Simulation summary

Formula & Space group & Functional & Volume [Å³/atom] \\
\hline
AsSn₂Ta₆ & P6̄2m, #189 & HSEsol & 17.9 \\